First-principles data

According to r2SCAN+U, nickel vanadium oxide (NiV₂O₆) (#12) (remark: the magnetic order is undecided) has a maximum on-site magnetic moment of 1.69 μ_B, a μ0M of 0.21 T and a magnetic energy difference ΔE = E_other − EFM (lowest-energy other order) of 0.0 meV per magnetic atom.
At the revTPSS level, intermetallic TiRu₃Al₂ (#164) shows a formation energy from the elements of -0.71 eV atom⁻¹.
At the DFT (r2SCAN) level, NaHf2Ta4Bi2 (I4/mmm) shows a mass per unit volume of 12.72 g/cm^3, an energy relative to competing phases of 70 meV per atom, a cohesive energy of 5.69 eV atom⁻¹ and a DOS at EF of 0.92 per eV per atom.
At the DFT (r2SCAN) level, intermetallic Hf₂Cd₃In₂Sn (#47) shows a B0 of 89 GPa.
At the DFT (r2SCAN) level, LaSiO₃ (#14) shows an average volume per atom of 15.1 Å³ per atom.
According to DFT (r2SCAN), a (011̄2)-oriented surface of Na₄Sn₂Si₃O₁₂ (#167) (remark: may be polar) has a surface energy σ of 1.22 J/m².
At the r2SCAN+rVV10 level, a (011)-oriented surface of tantalum niobium oxide (TaNbO₅) (#26) shows a surface energy σ of 1.03 J/m².
According to r2SCAN+rVV10, Cd₄Te₂SeS (#121) has a shear modulus μ of 14 GPa and a Young's modulus E of 38 GPa.
At the DFT (r2SCAN) level, zirconium tantalum nitride (ZrTaN) (#156) shows an average volume per atom of 14.7 Å³ per atom.
According to DFT (r2SCAN), beryllium gallium oxide (BeGa₂O₄) (#227) has a formation energy from the elements of -2.23 eV atom⁻¹.
According to DFT (r2SCAN), kyawthuite (BiSbO4) (C2/c) has a mass per unit volume of 8.30 g/cm^3, an energy relative to competing phases of -72 meV per atom and a cohesive energy of 4.18 eV atom⁻¹.
According to DFT (r2SCAN), Sc₂Zr₄GaC₄Br (#194) has a formation energy from the elements of -1.03 eV atom⁻¹.
According to r2SCAN+rVV10, cesium silver platinum selenide (CsAgPt₃Se₄) (#191) has a total magnetic moment per atom of 0.00 Bohr magnetons per atom.
According to DFT (r2SCAN), hafnium titanium nitride (HfTi₄N₅) (#12) has an average volume per atom of 10.0 Å³ per atom.
At the G₀W₀@r2SCAN level, Al₆CON₄ (#4) shows a computed G0W0 band gap of 5.58 eV.
According to DFT (r2SCAN), sodium beryllium tantalum oxide (NaBe₄TaO₇) (#186) has a mass per unit volume of 5.12 g/cm^3, an energy relative to competing phases of 15 meV per atom and a cohesive energy of 6.33 eV atom⁻¹.